formula	symmetry	system	functional	remark	result
GaAl3P4	P-43m	Pd on Ga's site, an ordered alloy, in the growth that favours it most, with chemical potentials relative to the elements of -0.74 eV for Pd and -0.68 eV for Ga	r²SCAN with HSE06 band edges	not checked against measurements	defect formation energy at the valence band maximum (q = +2) 1.89 eV; defect formation energy at the valence band maximum (q = +1) 1.97 eV; defect formation energy at the valence band maximum (q = 0) 2.47 eV; defect formation energy at the valence band maximum (q = -1) 3.62 eV; defect formation energy at the valence band maximum (q = -2) 5.54 eV; defect formation energy E^f for a mid-gap Fermi level 2.46 eV
PtCl2(CO)2···GeH3 pre-reaction complex for gas-phase abstraction leading to PtCl(CO)2 + GeH3Cl	-	multiplicity = 2	PW6B95-D3(BJ)//ωB97X-D3(BJ)	not checked against measurements; strong spin-orbit coupling is left out	enthalpy relative to the separated reactants at 298 K -41.2 kJ/mol